{"compound": "gallium mononitride", "system": "fluorine–indium complex (F_i–In_Ga), charge -1, Cs symmetry, local vibrational mode: the 5th highest of 7 found about its light atoms, in a phonon gap", "method": "r²SCAN", "remark": "further local modes may be missing", "share of the mode's kinetic energy (on the defect's F)": 0.73, "share of the mode's kinetic energy (on an N 2.32 Å from the defect's F)": 0.04, "share of the mode's kinetic energy (on an N 2.33 Å from the defect's F)": 0.04, "share of the mode's kinetic energy (on an N 2.42 Å from the defect's F)": 0.03, "share of the mode's kinetic energy (on an N 2.46 Å from the defect's F)": 0.03, "share of the mode's kinetic energy (on an N 2.45 Å from the defect's F)": 0.02}
{"compound": "4H-SiC", "space_group": "P63mc", "system": "B on C's site next to Cl on C's site, 4H polytype, charge -2, C1 symmetry, local vibrational mode: the only one, mainly a stretch of Si-B", "method": "r²SCAN", "remark": "may lie within the host's longitudinal optical band", "share of the mode's kinetic energy (on the defect's B)": 0.62, "share of the mode's kinetic energy (on a Si 1.86 Å from the defect's B)": 0.12, "angle of the motion from the c axis (for the defect's B) [degrees]": 28}
{"compound": "indium monophosphide", "system": "phosphorus–magnesium complex (P_In–Mg_In), charge 0, C1 symmetry, local vibrational mode: the 3rd highest of 12 found about its light atoms", "method": "r²SCAN", "remark": "further local modes may be missing; less sure, as it changed much with one k-point; may lie within the host's longitudinal optical band", "share of the mode's kinetic energy (on a P 2.51 Å from the defect's Mg, the lower in share of 2 such)": 0.06, "share of the mode's kinetic energy (on a P 2.55 Å from the defect's Mg)": 0.04, "angle of the motion from a ⟨110⟩ direction (for the defect's P) [degrees]": 8}